When Ba2YAgO4 (P4/mmm) is calculated with SevenNet-0 (machine-learned potential), the ΔE_f is -2.42 eV per atom. When trigonal Hg3SnSTe3 (P3m1) is calculated with DFT (PBEsol), the ΔE_f is -0.16 eV per atom.